r2SCAN+U gives spinel magnesium manganite [#141] a density of 4.30 g/cm³ and an energy above competing phases of -5 meV/atom.
r²SCAN predicts that BiLaSr4Te4 [#87] has a density of 5.34 g/cm³, an energy above competing phases of 38 meV/atom and a cohesive energy of 4.11 eV/atom.
HSE06 gives HfO3Sn [#160] a theoretical band gap of 3.8 eV.
Boltzmann equation in PET-MAD, on a structure that the potential relaxed and DFT didn't predicts that AsInNaSb3 [#62] (temperature: 300) has a share of the lattice thermal conductivity that is tunnelling between modes at 300 K by the Boltzmann equation in a learned potential of 10.34 %, a share of the heat-carrying phonons' scattering that is by four-phonon collisions at 300 K by the Boltzmann equation in a learned potential of 15.5 %, a free path beyond which half of the heat is carried at 300 K by the Boltzmann equation in a learned potential of 11.3 nm, a lattice thermal conductivity along a at 300 K by the Boltzmann equation in a learned potential of 0.51 W/(m K), a lattice thermal conductivity along b at 300 K by the Boltzmann equation in a learned potential of 1.78 W/(m K) and a lattice thermal conductivity along c at 300 K by the Boltzmann equation in a learned potential of 0.61 W/(m K).
HSE06+D3 predicts that GaSi2Se [P-3m1] (temperature: 300) has a lattice thermal conductivity in its best direction at 300 K by the Boltzmann equation in HSE06 of 30.86 W/(m K), a mean lattice thermal conductivity with one isotope of each element at 300 K by the Boltzmann equation in HSE06 of 22.75 W/(m K), a share of the heat-carrying phonons' scattering that is by four-phonon collisions at 300 K by the Boltzmann equation in HSE06 of 7.3 %, a free path beyond which half of the heat is carried at 300 K by the Boltzmann equation in HSE06 of 88.3 nm, a lattice thermal conductivity along a at 300 K by the Boltzmann equation in HSE06 of 30.86 W/(m K) and a lattice thermal conductivity along b at 300 K by the Boltzmann equation in HSE06 of 30.86 W/(m K).
r2SCAN+DMFT at 600 K with no U on the anions gives rock-salt nickel oxide a photon energy at which an insulator's absorption reaches 5 per μm by DMFT of 4.4 eV, a solar absorptance of a 200 nm film by DMFT of 0.0 %, an absorption coefficient at 633 nm by DMFT of 0.0 per μm, a reflectance at 633 nm by DMFT of 11 % and a gap of the paramagnet in DMFT's optics of 3.0 eV. In experiments on NiO (Fm-3m), the band gap is 4.0 eV (NaCl type, approximate experimental value).
r²SCAN predicts that C2MnPa [#129] has a magnetic moment of 0.5 μB per atom.
r²SCAN gives CaPr2YZn2 [#99] a bulk modulus of 37 GPa.
HSE06 gives potassium molybdate [#12] a theoretical least direct gap of 6.02 eV.
r²SCAN predicts that kyanite (Al2O5Si) (temperature: 300) has a lattice thermal conductivity in its best direction at 300 K by the Boltzmann equation in r2SCAN of 26.75 W/(m K), a mean lattice thermal conductivity with one isotope of each element at 300 K by the Boltzmann equation in r2SCAN of 23.35 W/(m K), a share of the heat-carrying phonons' scattering that is by four-phonon collisions at 300 K by the Boltzmann equation in r2SCAN of 2.1 %, a free path beyond which half of the heat is carried at 300 K by the Boltzmann equation in r2SCAN of 86.8 nm, a lattice thermal conductivity along a at 300 K by the Boltzmann equation in r2SCAN of 21.54 W/(m K) and a lattice thermal conductivity along b at 300 K by the Boltzmann equation in r2SCAN of 24.16 W/(m K). As measured, it has a thermal conductivity of 14.2 W/(m K) (kyanite, polycrystal, 298 K).
HSE06 gives B5O26P7Pt [#3] a theoretical band gap of 4.0 eV.
Boltzmann equation in the hybrid HSE06 predicts that Mg6NiO8 [#225] (temperature: 300) has a mean lattice thermal conductivity in HSE06 at 300 K of 18.5 W/(m K), a lattice thermal conductivity in its worst direction at 300 K by the Boltzmann equation in HSE06 of 18.55 W/(m K), a ratio of the best direction's lattice thermal conductivity to the worst's at 300 K by the Boltzmann equation in HSE06 of 1.00, a mean width of the phonons, as a share of their frequency, at 300 K by the Boltzmann equation in HSE06 of 0.82 % and a share of the lattice thermal conductivity that is tunnelling between modes at 300 K by the Boltzmann equation in HSE06 of 4.07 %.
r2SCAN+rVV10 gives Cs2NaPt3RhTe6 [#166] a shear modulus of 17 GPa and a Young's modulus of 45 GPa.
r²SCAN predicts that C2InY3 [#63] has a formation energy of -0.5 eV per atom.
r2SCAN+rVV10 gives Ca3S5Sc2 [#12] a density of 3.03 g/cm³ and an energy above competing phases of 47 meV/atom.
r2SCAN+rVV10 gives the (0001) surface plane of Te2TlTm [#166] (another cut) (remark: may be polar) a surface energy of 0.7 J/m².
r²SCAN predicts that NbO12P4 [#60] has a volume of 14 Å³ per atom.
PBEsol predicts that the (11-20) surface plane of HfMoNb4Ti2 [#166] has a work function of 4.5 eV.
r²SCAN predicts that Co4Ga2O9 [#165] has a volume of 9 Å³ per atom.
r²SCAN predicts that C2Ga5GeTa10 [#38] has a lowest plasma frequency of any direction of 2.37 eV, a highest plasma frequency of any direction of 2.98 eV, a plasma frequency along a of 2.98 eV, a plasma frequency along b of 2.38 eV, a plasma frequency along c of 2.37 eV and a root-mean-square Fermi velocity of 3.57 10⁵ m/s.
r²SCAN predicts that GeIn4Se8Tl2 [#4] has a shear modulus of 11 GPa and a Young's modulus of 27 GPa.
PBEsol gives C13Li2Si13 [#156] a volume of 11 Å³ per atom.
HSE06 with spin-orbit coupling where it matters, over all directions predicts that Al2Se4Si7Zn3 [#115] has an electron effective mass of 0.27 electron masses.
Ziman's formula (on r2SCAN's electron-phonon coupling, with PBEsol's spin-orbit correction) gives TaVWRe [F-43m] (spin-orbit: if heavy) a rise of the phonon-limited resistivity with temperature at 300 K in r2SCAN, with any correction for spin-orbit coupling of 0.381 % per K.